Simulation summary

| crystal | space group | case | theory | result |
|---|---|---|---|---|
| MnNb2O6 | P42/mnm | - | a learned potential, harmonic, on a structure that the potential relaxed and DFT didn't | lowest optical phonon at Γ (negative if imaginary) by a learned potential -126 cm⁻¹; highest phonon at Γ without the LO shift by a learned potential 873 cm⁻¹; lowest phonon among the waves that double the cell (negative if imaginary) by a learned potential -138 cm⁻¹; most imaginary phonon (negative, or 0 if there is none) by a learned potential -138 cm⁻¹; top of the phonon spectrum by a learned potential 877 cm⁻¹ |
| SrMgTiO4 | P4/nmm | - | PET-MAD, harmonic, on a structure that the potential relaxed and DFT didn't | lowest optical phonon at Γ (negative if imaginary) by a learned potential -142 cm⁻¹; highest phonon at Γ without the LO shift by a learned potential 694 cm⁻¹; lowest phonon among the waves that double the cell (negative if imaginary) by a learned potential -137 cm⁻¹; most imaginary phonon (negative, or 0 if there is none) by a learned potential -142 cm⁻¹; top of the phonon spectrum by a learned potential 783 cm⁻¹ |
| BiAuSe2 | P-3m1 | - | a learned potential, harmonic, on a structure that the potential relaxed and DFT didn't | lowest optical phonon at Γ (negative if imaginary) by a learned potential 38 cm⁻¹; highest phonon at Γ without the LO shift by a learned potential 146 cm⁻¹; lowest phonon among the waves that double the cell (negative if imaginary) by a learned potential -43 cm⁻¹; most imaginary phonon (negative, or 0 if there is none) by a learned potential -43 cm⁻¹; top of the phonon spectrum by a learned potential 165 cm⁻¹ |
| dolomite-type BaTi(BO3)2 | R-3 | - | a learned potential, harmonic, on a structure that the potential relaxed and DFT didn't | lowest optical phonon at Γ (negative if imaginary) by a learned potential 91 cm⁻¹; highest phonon at Γ without the LO shift by a learned potential 1238 cm⁻¹; lowest phonon among the waves that double the cell (negative if imaginary) by a learned potential 36 cm⁻¹; most imaginary phonon (negative, or 0 if there is none) by a learned potential 0 cm⁻¹; top of the phonon spectrum by a learned potential 1441 cm⁻¹; mean phonon frequency by a learned potential 515 cm⁻¹ |
| NiC6Bi2 | R-3m | - | PET-MAD, harmonic (on a structure that the potential relaxed and DFT didn't) | lowest optical phonon at Γ (negative if imaginary) by a learned potential 34 cm⁻¹; highest phonon at Γ without the LO shift by a learned potential 1558 cm⁻¹; lowest phonon among the waves that double the cell (negative if imaginary) by a learned potential 13 cm⁻¹; most imaginary phonon (negative, or 0 if there is none) by a learned potential 0 cm⁻¹; top of the phonon spectrum by a learned potential 1593 cm⁻¹; mean phonon frequency by a learned potential 658 cm⁻¹ |
| Cs2Ba(O2)2 | Fddd | - | PET-MAD, harmonic (on a structure that the potential relaxed and DFT didn't) | lowest optical phonon at Γ (negative if imaginary) by a learned potential -18 cm⁻¹; highest phonon at Γ without the LO shift by a learned potential 846 cm⁻¹; lowest phonon among the waves that double the cell (negative if imaginary) by a learned potential -11 cm⁻¹; most imaginary phonon (negative, or 0 if there is none) by a learned potential -18 cm⁻¹; top of the phonon spectrum by a learned potential 850 cm⁻¹ |
| RbYTe2 | P63/mmc | element: Rb | a learned potential, harmonic, on a structure that the potential relaxed and DFT didn't | lowest optical phonon at Γ (negative if imaginary) by a learned potential 32 cm⁻¹; highest phonon at Γ without the LO shift by a learned potential 201 cm⁻¹; lowest phonon among the waves that double the cell (negative if imaginary) by a learned potential 20 cm⁻¹; most imaginary phonon (negative, or 0 if there is none) by a learned potential 0 cm⁻¹; top of the phonon spectrum by a learned potential 201 cm⁻¹; mean phonon frequency by a learned potential 100 cm⁻¹ |
| (CNCl)(CCl4) | P3m1 | - | PET-MAD, harmonic (on a structure that the potential relaxed and DFT didn't) | lowest optical phonon at Γ (negative if imaginary) by a learned potential 25 cm⁻¹; highest phonon at Γ without the LO shift by a learned potential 2194 cm⁻¹; lowest phonon among the waves that double the cell (negative if imaginary) by a learned potential 11 cm⁻¹; most imaginary phonon (negative, or 0 if there is none) by a learned potential 0 cm⁻¹; top of the phonon spectrum by a learned potential 2196 cm⁻¹; mean phonon frequency by a learned potential 347 cm⁻¹ |
| Li2CdAl2Te5 | C2 | - | a learned potential, harmonic, on a structure that the potential relaxed and DFT didn't | lowest optical phonon at Γ (negative if imaginary) by a learned potential 48 cm⁻¹; highest phonon at Γ without the LO shift by a learned potential 357 cm⁻¹; lowest phonon among the waves that double the cell (negative if imaginary) by a learned potential 31 cm⁻¹; most imaginary phonon (negative, or 0 if there is none) by a learned potential 0 cm⁻¹; top of the phonon spectrum by a learned potential 374 cm⁻¹; mean phonon frequency by a learned potential 182 cm⁻¹ |
| HgFe2NbO6 | P-1 | - | PET-OMat, harmonic (on a structure that the potential relaxed and DFT didn't) | lowest optical phonon at Γ (negative if imaginary) by a learned potential 30 cm⁻¹; highest phonon at Γ without the LO shift by a learned potential 771 cm⁻¹; lowest phonon among the waves that double the cell (negative if imaginary) by a learned potential 9 cm⁻¹; most imaginary phonon (negative, or 0 if there is none) by a learned potential 0 cm⁻¹; top of the phonon spectrum by a learned potential 790 cm⁻¹; mean phonon frequency by a learned potential 326 cm⁻¹ |
| Li17Sr2 | R-3m | element: Sr | a learned potential, harmonic, on a structure that the potential relaxed and DFT didn't | lowest optical phonon at Γ (negative if imaginary) by a learned potential 61 cm⁻¹; highest phonon at Γ without the LO shift by a learned potential 350 cm⁻¹; lowest phonon among the waves that double the cell (negative if imaginary) by a learned potential 48 cm⁻¹; most imaginary phonon (negative, or 0 if there is none) by a learned potential 0 cm⁻¹; top of the phonon spectrum by a learned potential 358 cm⁻¹; mean phonon frequency by a learned potential 200 cm⁻¹ |
| Sr4MnO5 | R-3m | - | a learned potential, harmonic, on a structure that the potential relaxed and DFT didn't | lowest optical phonon at Γ (negative if imaginary) by a learned potential 38 cm⁻¹; highest phonon at Γ without the LO shift by a learned potential 515 cm⁻¹; lowest phonon among the waves that double the cell (negative if imaginary) by a learned potential 19 cm⁻¹; top of the phonon spectrum by a learned potential 520 cm⁻¹ |
| KCd4P3 | P4/mmm | - | PET-MAD, harmonic (on a structure that the potential relaxed and DFT didn't) | lowest optical phonon at Γ (negative if imaginary) by a learned potential 42 cm⁻¹; highest phonon at Γ without the LO shift by a learned potential 266 cm⁻¹; lowest phonon among the waves that double the cell (negative if imaginary) by a learned potential 7 cm⁻¹; most imaginary phonon (negative, or 0 if there is none) by a learned potential 0 cm⁻¹; top of the phonon spectrum by a learned potential 275 cm⁻¹; mean phonon frequency by a learned potential 133 cm⁻¹ |
| Tl5Tm2Bi3Te10 | Cmcm | element: Tl | a learned potential, harmonic, on a structure that the potential relaxed and DFT didn't | lowest optical phonon at Γ (negative if imaginary) by a learned potential 24 cm⁻¹; highest phonon at Γ without the LO shift by a learned potential 151 cm⁻¹; lowest phonon among the waves that double the cell (negative if imaginary) by a learned potential 15 cm⁻¹; most imaginary phonon (negative, or 0 if there is none) by a learned potential 0 cm⁻¹; top of the phonon spectrum by a learned potential 151 cm⁻¹; mean phonon frequency by a learned potential 73 cm⁻¹ |
| GdAlWO6 | P-31c | - | a learned potential, harmonic, on a structure that the potential relaxed and DFT didn't | lowest optical phonon at Γ (negative if imaginary) by a learned potential 96 cm⁻¹; highest phonon at Γ without the LO shift by a learned potential 825 cm⁻¹; lowest phonon among the waves that double the cell (negative if imaginary) by a learned potential 7 cm⁻¹; most imaginary phonon (negative, or 0 if there is none) by a learned potential 0 cm⁻¹; top of the phonon spectrum by a learned potential 842 cm⁻¹; mean phonon frequency by a learned potential 396 cm⁻¹ |
| SrMo2O4 | P21/m | element: Mo | PET-OMat, harmonic, on a structure that the potential relaxed and DFT didn't | lowest optical phonon at Γ (negative if imaginary) by a learned potential 75 cm⁻¹; highest phonon at Γ without the LO shift by a learned potential 541 cm⁻¹; lowest phonon among the waves that double the cell (negative if imaginary) by a learned potential 16 cm⁻¹; most imaginary phonon (negative, or 0 if there is none) by a learned potential 0 cm⁻¹; top of the phonon spectrum by a learned potential 586 cm⁻¹; mean phonon frequency by a learned potential 317 cm⁻¹ |
| PCl4 | Cm | - | PET-MAD, harmonic (on a structure that the potential relaxed and DFT didn't) | lowest optical phonon at Γ (negative if imaginary) by a learned potential -22 cm⁻¹; highest phonon at Γ without the LO shift by a learned potential 607 cm⁻¹; lowest phonon among the waves that double the cell (negative if imaginary) by a learned potential -29 cm⁻¹; most imaginary phonon (negative, or 0 if there is none) by a learned potential -29 cm⁻¹; top of the phonon spectrum by a learned potential 617 cm⁻¹ |
| RbBaCuC4 | R3m | - | a learned potential, harmonic, on a structure that the potential relaxed and DFT didn't | lowest optical phonon at Γ (negative if imaginary) by a learned potential 49 cm⁻¹; highest phonon at Γ without the LO shift by a learned potential 1942 cm⁻¹; lowest phonon among the waves that double the cell (negative if imaginary) by a learned potential 5 cm⁻¹; most imaginary phonon (negative, or 0 if there is none) by a learned potential 0 cm⁻¹; top of the phonon spectrum by a learned potential 1942 cm⁻¹; mean phonon frequency by a learned potential 363 cm⁻¹ |
| Ba2RhTaSe6 | P-3m1 | - | a learned potential, harmonic, on a structure that the potential relaxed and DFT didn't | lowest optical phonon at Γ (negative if imaginary) by a learned potential 24 cm⁻¹; highest phonon at Γ without the LO shift by a learned potential 248 cm⁻¹; lowest phonon among the waves that double the cell (negative if imaginary) by a learned potential -26 cm⁻¹; most imaginary phonon (negative, or 0 if there is none) by a learned potential -26 cm⁻¹; top of the phonon spectrum by a learned potential 255 cm⁻¹ |
| NaFe4S4 | P1 | element: Fe | PET-OMat, harmonic (on a structure that the potential relaxed and DFT didn't) | lowest optical phonon at Γ (negative if imaginary) by a learned potential 72 cm⁻¹; highest phonon at Γ without the LO shift by a learned potential 402 cm⁻¹; lowest phonon among the waves that double the cell (negative if imaginary) by a learned potential 7 cm⁻¹; most imaginary phonon (negative, or 0 if there is none) by a learned potential 0 cm⁻¹; top of the phonon spectrum by a learned potential 414 cm⁻¹; mean phonon frequency by a learned potential 259 cm⁻¹ |
| TlSbTe2 | P-1 | - | a learned potential, harmonic, on a structure that the potential relaxed and DFT didn't | lowest optical phonon at Γ (negative if imaginary) by a learned potential 14 cm⁻¹; highest phonon at Γ without the LO shift by a learned potential 175 cm⁻¹; lowest phonon among the waves that double the cell (negative if imaginary) by a learned potential 10 cm⁻¹; most imaginary phonon (negative, or 0 if there is none) by a learned potential 0 cm⁻¹; top of the phonon spectrum by a learned potential 179 cm⁻¹; mean phonon frequency by a learned potential 78 cm⁻¹ |
| PuNb2O6 | Pmc21 | - | PET-OMat, harmonic, on a structure that the potential relaxed and DFT didn't | lowest optical phonon at Γ (negative if imaginary) by a learned potential 68 cm⁻¹; highest phonon at Γ without the LO shift by a learned potential 773 cm⁻¹; lowest phonon among the waves that double the cell (negative if imaginary) by a learned potential 32 cm⁻¹; most imaginary phonon (negative, or 0 if there is none) by a learned potential 0 cm⁻¹; top of the phonon spectrum by a learned potential 773 cm⁻¹; mean phonon frequency by a learned potential 301 cm⁻¹ |
| TlPbBiF6 | P-6 | - | a learned potential, harmonic, on a structure that the potential relaxed and DFT didn't | lowest optical phonon at Γ (negative if imaginary) by a learned potential -72 cm⁻¹; highest phonon at Γ without the LO shift by a learned potential 405 cm⁻¹; lowest phonon among the waves that double the cell (negative if imaginary) by a learned potential -98 cm⁻¹; most imaginary phonon (negative, or 0 if there is none) by a learned potential -98 cm⁻¹; top of the phonon spectrum by a learned potential 406 cm⁻¹ |
| KMnGeF7 | Imma | - | a learned potential, harmonic, on a structure that the potential relaxed and DFT didn't | lowest optical phonon at Γ (negative if imaginary) by a learned potential 34 cm⁻¹; highest phonon at Γ without the LO shift by a learned potential 658 cm⁻¹; lowest phonon among the waves that double the cell (negative if imaginary) by a learned potential -37 cm⁻¹; most imaginary phonon (negative, or 0 if there is none) by a learned potential -37 cm⁻¹; top of the phonon spectrum by a learned potential 680 cm⁻¹ |
| La3O4 | P-3m1 | - | PET-MAD, harmonic (on a structure that the potential relaxed and DFT didn't) | lowest optical phonon at Γ (negative if imaginary) by a learned potential 36 cm⁻¹; highest phonon at Γ without the LO shift by a learned potential 485 cm⁻¹; lowest phonon among the waves that double the cell (negative if imaginary) by a learned potential 19 cm⁻¹; most imaginary phonon (negative, or 0 if there is none) by a learned potential 0 cm⁻¹; top of the phonon spectrum by a learned potential 496 cm⁻¹; mean phonon frequency by a learned potential 240 cm⁻¹ |
| BOF | Amm2 | - | PET-MAD, harmonic (on a structure that the potential relaxed and DFT didn't) | lowest optical phonon at Γ (negative if imaginary) by a learned potential 165 cm⁻¹; highest phonon at Γ without the LO shift by a learned potential 1309 cm⁻¹; lowest phonon among the waves that double the cell (negative if imaginary) by a learned potential -61 cm⁻¹; most imaginary phonon (negative, or 0 if there is none) by a learned potential -61 cm⁻¹; top of the phonon spectrum by a learned potential 1503 cm⁻¹ |
| NaBaVO4 | P3 | - | a learned potential, harmonic, on a structure that the potential relaxed and DFT didn't | lowest optical phonon at Γ (negative if imaginary) by a learned potential -10 cm⁻¹; highest phonon at Γ without the LO shift by a learned potential 919 cm⁻¹; lowest phonon among the waves that double the cell (negative if imaginary) by a learned potential -35 cm⁻¹; most imaginary phonon (negative, or 0 if there is none) by a learned potential -35 cm⁻¹; top of the phonon spectrum by a learned potential 976 cm⁻¹ |
| NaF2 | P-1 | - | a learned potential, harmonic, on a structure that the potential relaxed and DFT didn't | lowest optical phonon at Γ (negative if imaginary) by a learned potential 14 cm⁻¹; highest phonon at Γ without the LO shift by a learned potential 959 cm⁻¹; lowest phonon among the waves that double the cell (negative if imaginary) by a learned potential 6 cm⁻¹; most imaginary phonon (negative, or 0 if there is none) by a learned potential 0 cm⁻¹; top of the phonon spectrum by a learned potential 963 cm⁻¹; mean phonon frequency by a learned potential 228 cm⁻¹ |
| RbMn3CrO8 | P-3m1 | element: Rb | a learned potential, harmonic, on a structure that the potential relaxed and DFT didn't | lowest optical phonon at Γ (negative if imaginary) by a learned potential 41 cm⁻¹; highest phonon at Γ without the LO shift by a learned potential 628 cm⁻¹; lowest phonon among the waves that double the cell (negative if imaginary) by a learned potential 19 cm⁻¹; most imaginary phonon (negative, or 0 if there is none) by a learned potential 0 cm⁻¹; top of the phonon spectrum by a learned potential 672 cm⁻¹; mean phonon frequency by a learned potential 405 cm⁻¹ |
| MnFeCo | Pnma | - | PET-OMat, harmonic (on a structure that the potential relaxed and DFT didn't) | lowest optical phonon at Γ (negative if imaginary) by a learned potential 134 cm⁻¹; highest phonon at Γ without the LO shift by a learned potential 299 cm⁻¹; lowest phonon among the waves that double the cell (negative if imaginary) by a learned potential 71 cm⁻¹; most imaginary phonon (negative, or 0 if there is none) by a learned potential 0 cm⁻¹; top of the phonon spectrum by a learned potential 306 cm⁻¹; mean phonon frequency by a learned potential 216 cm⁻¹ |
| Ba2Sr3O5 | I4/mmm | - | a learned potential, harmonic, on a structure that the potential relaxed and DFT didn't | lowest optical phonon at Γ (negative if imaginary) by a learned potential 57 cm⁻¹; highest phonon at Γ without the LO shift by a learned potential 447 cm⁻¹; lowest phonon among the waves that double the cell (negative if imaginary) by a learned potential 32 cm⁻¹; most imaginary phonon (negative, or 0 if there is none) by a learned potential 0 cm⁻¹; top of the phonon spectrum by a learned potential 505 cm⁻¹; mean phonon frequency by a learned potential 201 cm⁻¹ |
| TlCuS | P4/nmm | element: Cu | a learned potential, harmonic, on a structure that the potential relaxed and DFT didn't | lowest optical phonon at Γ (negative if imaginary) by a learned potential 36 cm⁻¹; highest phonon at Γ without the LO shift by a learned potential 270 cm⁻¹; lowest phonon among the waves that double the cell (negative if imaginary) by a learned potential 20 cm⁻¹; most imaginary phonon (negative, or 0 if there is none) by a learned potential 0 cm⁻¹; top of the phonon spectrum by a learned potential 271 cm⁻¹; mean phonon frequency by a learned potential 116 cm⁻¹ |